Calculated properties

bare (110) face of molybdenum, full inhibitor layer of pentanenitrile (bound by BuCN → C5H8N* + ½ H2), surface cell area 1.54 nm², 2.6 molecules nm⁻²
functional: rev-vdW-DF2//r2SCAN+rVV10
remark: r2SCAN+rVV10 missed its lab check on layers' densities and losses
reaction energy per molecule, averaged over the layer: -2.81 eV
ΔE for re-adding the most weakly bound molecule to the layer: -2.29 eV

amorphous HfO₂ with 6.7 OH/nm², band of the torsion of OH bonded to Hf (mixed with the bend of OH bonded to two Hf; the higher in wavenumber of 2 such; one mode per cell), cell area 1.2 nm²
functional: rev-vdW-DF2
remark: such values missed their lab check in r2SCAN+rVV10; one small patch, and a learned potential made the glass
harmonic frequency: 667 cm^-1